Calculated properties

[r²SCAN] Mn3V2WO9 (space group P63cm): formation energy from the elements = -2.27 eV/atom
[r2SCAN+rVV10] ZnYLiAs2 (space group P3m1): net spin moment = 0.00 μB per atom
[PBE] Cu2Gd4S7 (space group C2/m): largest atomic magnetic moment = 6.86 Bohr magnetons, magnetisation μ0M = 0.00 T, lowest energy among non-FM spin configurations, referenced to FM = -5 meV per magnetic atom
[PBE] Si3B2N6 (space group P31m): V/N = 8.9 Å³ per atom
[HSE06] Be2MgP2 (space group P-3m1): calculated Eg^dir = 3.51 eV
[PBEsol] Mo3Ni2O8 (space group P63mc), compare: mixture: volume calculated with the PBEsol functional = 10.60 Å³ per atom, E_form at the PBEsol level = -1.586 eV/atom, PBEsol max. site moment = 1.41 Bohr magnetons
[r2SCANh] γ-lithium boron nitride: formation energy from the elements = -0.96 eV/atom [measured: Li3BN2 (phase not stated): formation enthalpy -534.5 kJ/mol (298 K, oxide melt solution calorimetry)]
[LDA against the same mixture] WVNaO6 (space group P3), compare: mixture: ΔE_LDA vs. competing-phase mixture = -4 meV atom⁻¹
[r²SCAN] MgAu2Ga (space group P63/mmc): shear modulus μ = 40 GPa, elastic modulus = 108 GPa
[HSE06] TaAu2RbTe4 (space group P2): calculated Eg^dir = 1.81 eV
[r2SCAN+D4] monoclinic GeAs (space group C2/m): ρ = 5.14 g/cm³, E_hull (compound itself excluded from the hull) = -12 meV atom⁻¹ [measured: density 5.37 g/cm³ (SiAs type, directly measured density)]
[r2SCAN+D3] HgCl (space group I4/mmm): ρ = 7.20 g/cm³, E_hull (compound itself excluded from the hull) = -88 meV atom⁻¹ [measured: density 7.15 g/cm³ (calomel, tetragonal)]
[r2SCAN+U] CoCaO2 (space group R-3m): calculated band gap Eg = 3.11 eV
[r2SCAN+U] VIn2CoO6 (space group Pc): net spin moment = 0.40 μB per atom
[r2SCAN+rVV10] cesium lead iodide dibromide (space group P4/mmm): net spin moment = 0.00 μB per atom
[r2SCAN+rVV10] 1T-palladium ditelluride: calculated smallest direct bandgap minus fundamental bandgap of an isolated layer = 0.57 eV, IP of the freestanding monolayer = 4.73 eV, vacuum level difference across the freestanding monolayer = 0.00 eV, calculated band gap increase from bulk to freestanding monolayer = 0.24 eV, net magnetic moment per unit area of a freestanding monolayer = 0 μB per nm²